{"formula": "NbVO5", "sg": "Ama2, No. 40", "case": "+3.6% (001) biaxial strain", "xc": "PBEsol+DMFT", "long-time d-shell moment in the paramagnet (maximum over sites) [μB]": 0.031, "largest instantaneous d-shell magnetic moment [μB]": 1.382}